Formula, Symmetry, System, Functional, Result
orthorhombic CoPtAgCu, "Pmm2, orthorhombic", -, DFT-r2SCAN, ρ 12.55 g/cm3; mean nearest-neighbour (NN) spacing 2.595 Å; a 2.711 Å; cell length b 4.579 Å; cell length c 4.533 Å; ⟨d⟩ from the Pt site to its 12 NNs 2.716 Å
orthorhombic MgHgZn2Te4, "Amm2, orthorhombic", -, DFT-HSE06, calculated smallest valence-to-conduction band gap at the same k-point 1.355 eV; harmonic mean of the directional hole effective masses 0.211 m₀
orthorhombic TcPt3O6, "Cmmm, orthorhombic", "(010) biaxial strain, ε = +3%", DFT-HSE06, calculated E_gap 0.0 eV
trigonal In4NPAs2, "P3m1, trigonal", P = 2 GPa, TM, average volume per atom 23 A^3/atom